Simulation summary

We ran LAK on r²SCAN geometries on a Zn atom (bonded to 4 O; 3.59 Å from the defect) at interstitial H (charge -1; as a hydroxyl; nearest metals Ga at 2.4 Å, Zn at 2.5 Å, Ga at 3.1 Å, Ga at 3.6 Å and Zn at 3.6 Å) in reduced-density amorphous InGaZnO4 (ρ = 5.24 g cm⁻³) (remark: such values missed their lab check; a learned potential made the glass; it may ionize in a larger cell; metals trap two of the electrons, and in HSE06 such forms are almost never as stable as charge +1; includes a lasting rearrangement of the glass) and found that its ⁶⁷Zn quadrupolar coupling constant C_Q is 22.2 MHz.